First-principles data

crystal	space group	case	functional	remark	result	experiment
monoclinic Ge2BiSbTe5 (0 1 0)	#8	9.1 Å slab	PBEsol	-	surface energy 0.27 J/m2	-
orthorhombic TaNb2 (0 0 1)	#69	14.0 Å slab	PBE	-	density of states within about 0.2 eV of the Fermi level 1.349 states/eV per atom	-
monoclinic Pb3Sn3S3Te2Se	#8	-	r2SCAN+rVV10	doubtful	hole mass (harmonic mean over directions) 0.113 m_e	-
monoclinic Y2Sc3N5	#12	neutral Sc vacancy (site 2 of 2), 30 atoms per supercell	PBE	-	net spin moment of the cell 1.047 μB; largest spin moment on one atom 0.115 μB	-
monoclinic In2AlGaSe2Te2	#6	two-dimensional crystal, 1L	PBE+D3(BJ)	-	cleavage energy 0.31 J/m2	-
In2GaP2As	Imm2	(010) surface, 8.3 Å film	PBEsol+D3	-	electron affinity 4.13 eV	-
InGaO3	R-3	neutral Cu interstitial, 40-atom cell	PBEsol	-	largest shift of a host atom 0.245 Å	-
wurtzite MgSe	#186	-	r2SCAN	-	volume 26.2 Å³/atom	-
tetragonal CoNiIn2 (1 1 0)	#123	4.4 Å slab	r2SCAN	-	net magnetic moment 0.47 μB/atom	-
Ga4P2AsSb	R3m	(11-20) surface, 10.0 Å film	r2SCAN	-	electron affinity 4.21 eV	-
Al2O3	R-3	In substituting for Al (site 1 of 3), 1 in 16	PET-OMat-S (machine-learned potential)	-	substitution energy 4.84 eV	-
orthorhombic Ga4AlSb5	#44	-	rSCAN	-	calculated band gap 0.68 eV	Al0.2Ga0.8Sb (alloy, F-43m): band gap 0.94 eV (300 K, cast ingot, p-type 8.6e17 to 2.8e18 cm-3, optical)